Calculated properties

When Ba2Rh3PdSn4 [P-4m2] is calculated with DFT-r2SCAN, the elastic stiffness constant C<sub>44</sub> is 6.6 GPa and the elastic stiffness constant C<sub>66</sub> is 9.6 GPa.

When Au1 La1 Zn11 [C2/m] is calculated with DFT-r2SCAN, the Au-site V<sub>zz</sub> is -4.32 ×10²¹ V/m² and the electric field gradient asymmetry η at the gold nucleus is 0.99.

When free carriers (electrons) in P3 Pr1 Zn3 [P6<sub>3</sub>/mmc] is calculated with DFT-HSE06, the maximum power factor per unit relaxation time (PF/τ) at room temperature is 13 ×10¹⁰ W/(m K² s) and the maximum power factor per unit relaxation time (PF/τ) at 600 K is 38 ×10¹⁰ W/(m K² s).

We ran DFT-r2SCAN on Ag2RhV2Se6 [P-1] and found that its electron effective mass along a direction 19° from [100] is 1.6 m₀, its electron effective mass m<sub>e</sub>* at 13° to [1−10] is 2.1 m₀ and its effective electron mass at 7° to the ab-plane normal is 6.0 m₀.